According to HSE06, Ti2Al [Cmcm] (with the lattice vectors of V2Al) has a magnetic moment of 0.51 μB/atom.

According to r²SCAN, TaTiV2N4 [Pmm2] has an electron-phonon coupling constant λ of 0.410 and an electrons' mean free path at 300 K of 3.305 nm.

At the DD-r2SCANH level, BaCaTiSe4 [P4/nbm] shows a calculated smallest direct gap of 3.659 eV.

According to r²SCAN, AlLaSn [P63/mmc] has a Drude plasma energy (mean over directions) of 2.053 eV, a Drude plasma energy (in the basal plane) of 2.279 eV, a Drude plasma energy (along c) of 1.501 eV, a resistivity times mean free path, ρλ (mean over directions) of 63.17 10⁻¹⁶ Ω m², a resistivity times mean free path, ρλ (in the basal plane) of 52.58 10⁻¹⁶ Ω m² and a resistivity times mean free path, ρλ (along c) of 105.8 10⁻¹⁶ Ω m².

According to HISS, PtPd [P63/mmc] has a density of states within about 0.2 eV of the Fermi level of 1.028 states/eV per atom and a mean Fermi velocity of 4.706 10⁵ m/s.

At the r²SCAN level, CsHSe [P21/m] shows a lattice constant a of 4.976 Å, a lattice constant b of 5.642 Å, a lattice constant c of 7.520 Å, a density of 3.435 g/cm³, a mean distance to the nearest neighbour of 2.086 Å and a β of the conventional cell of 102.9 °.

At the LAK level, Pd4AuIn [P-1] shows a calculated band gap of 0.00 eV.

At the mBJ level, Cd2Zn2S3Se [Amm2] shows a hole mass (harmonic mean over directions) of 0.556 m_e.

According to HSE06, Mg2Hg4Se3S3 [P1] has a calculated smallest direct gap of 1.341 eV and a hole mass (harmonic mean over directions) of 0.341 m_e.

According to TPSS, AlB2P3 [P3m1] (uniaxially strained by +1.5% along [0001], zero transverse strain) (remark: doubtful: the gap is so narrow that the bands may be crossed or inverted) has a calculated smallest direct gap of 1.533 eV.

According to rVV10, Zn2SeTe [R3m] (remark: without LO-TO splitting) has a highest zone-center phonon of 214 cm-1.

According to r2SCAN+D3(BJ), CdI2-type SiS2 (ε_[11-20] = +2.25%, uniaxial) has a mean transverse strain of -0.393 %.

At the r²SCAN level, CdZnSeTe [R3m] shows a formation energy of -0.60 eV/atom.

At the PET-MAD-S 1.6 (machine-learned potential) level, Ir4Bi4Se3S [R3] shows a shear modulus (Hill average) of 74.70 GPa, a Young's modulus (Hill average) of 187.0 GPa, a highest zone-centre vibration of the computed cell of 283.3 cm⁻¹, an energy of mixing from IrBiSe and IrBiS in the P213 structure of 7.404 meV/atom, a Poisson's ratio (Hill average) of 0.252 and a longitudinal speed of sound in a polycrystal of 4.266 km/s.

According to N12, SO2 [Ima2] (remark: doubtful: it relaxed to a cell whose proportions differ from the given one's by over 8%) has a formation energy of -1.09 eV/atom.

At the r²SCAN level, Ba3Y2S6 [I4/mmm] shows a formation energy of -2.38 eV/atom.

At the HSE06 level, Cu5Si [P-62m] (ε_[11-20] = -3%, uniaxial) (remark: without LO-TO splitting) shows a highest zone-center phonon of 278 cm-1.

At the r²SCAN level, Cd2HgZnTe4 [Amm2] (remark: without LO-TO splitting) shows a highest zone-center phonon of 159 cm-1.

According to GGA-PBEsol, Hf2Cd [I4/mmm] (with the lattice vectors of Hf2Sb) has a resistivity times mean free path, ρλ (in the basal plane) of 10.10 10⁻¹⁶ Ω m² and a resistivity times mean free path, ρλ (along c) of 15.03 10⁻¹⁶ Ω m².

At the r²SCAN level, hexagonal WSi2 [P6222] (uniaxially strained by +1% along [1-100], zero transverse strain) shows a mean distance to the nearest neighbour of 2.565 Å, a shortest distance from Si to its first shell of neighbours of 2.558 Å and a longest distance from Si to its first shell of neighbours of 2.697 Å.

At the GFN1-xTB (tight binding) level, GeSi8C [R3m] shows a volume of 20.0 Å³/atom.

According to HSE06, HfAgIn [P63/mmc] (remark: doubtful: it includes the strain energy of another functional's geometry) has a formation energy of -0.10 eV/atom.

At the LDA level, Ti3IrCo2 [P4/mmm] (remark: doubtful: it includes the strain energy of another functional's geometry) shows a formation energy of -0.56 eV/atom.

According to evGW@r2SCAN, KRbLaYTe4 [P2/m] has a calculated band gap of 2.83 eV.

At the GGA-PBEsol level, RuW3CN3 [P-6m2] shows a formation energy of -0.10 eV/atom.

According to GGA-PBEsol, TiNbGaAl [Pmmm] (biaxially strained by -2% in the (100) plane) (remark: without LO-TO splitting) has a highest zone-center phonon of 339 cm-1.

According to GFN1-xTB (tight binding), epsilon-TiO (biaxially strained by -1.6% in the (10-10) plane) has a lowest optical phonon at the zone centre (negative if imaginary) of 165.9 cm⁻¹.

According to MACE-MPA-0 (machine-learned potential), FeCoB2 [Imm2] has a lowest optical phonon at the zone centre (negative if imaginary) of 219.3 cm⁻¹.

According to r²SCAN, Sn2Ge3 [R-3m] has a volume of 27.7 Å³/atom.

At the r2SCANh level, LaLuCu2O2Se2 [P4mm] (+2% biaxial strain in the (100) plane) shows a calculated smallest direct gap of 1.954 eV.

According to r²SCAN, LaAlSe2 [P21/m] has a mean distance from Se to its nearest neighbour of 2.591 Å.

At the LDA level, Ba2ZrPtO6 [Fm-3m] (remark: without LO-TO splitting) shows a highest zone-center phonon of 798 cm-1.